According to r2SCAN, a mercury-for-cadmium substitution (Hg(Cd)) in CdCaRb2F6 (space group Fm-3m, no. 225) (1 in 4) has a substitutional energy of 2.8 eV.